MoP in P-6m2, W migration by the interstitial mechanism
functional: r2SCAN meta-GGA
QTAIM charge of W in the ground-state configuration: 0.92 e
magnetic moment of the tungsten atom in the minimum-energy configuration: 0 μB
defect relaxation volume in the ground state: 25.5 Å3
shortest W-P distance in the lowest-energy state: 2.42 Å
shortest W-Mo distance in the lowest-energy state: 2.87 Å

W(110)-(2×1) with 0.5 ML of O in threefold hollow sites, surface W atom (bonded to O and 10 W, and to O and Mo of the adsorbate; 1.2 Å below the adsorbate-free surface's top heavy atom) beside reacted MoO2Cl2 (split into ClMoO2 (on W) and Cl (on W)), at a coverage of 0.88/nm²
functional: r²SCAN on r²SCAN+rVV10 geometries
remark: other products may be lower
W Bader charge (ground state): 0.58 e
net Bader charge of the core-ionized tungsten atom, core-hole charge included: 0.00 e

interstitial W atom in fluorinated silicate glass (SiOF) containing 7% F, q = +2, average of the lowest-energy sites of the cells
functional: r2SCAN meta-GGA
remark: the glass is a bond-switching model
Bader charge of W: 1.49 e
total spin moment M_tot: 4 μB

nickel silicide NiSi2 in Fm-3m, W atom occupying a Si lattice site (W_Si)
functional: r2SCAN meta-GGA
Bader charge on W: 0.61 e
local magnetic moment on W: 0 μB
relaxation volume: 4.1 Å3
minimum W-Ni distance: 2.47 Å
minimum W-Si distance: 2.64 Å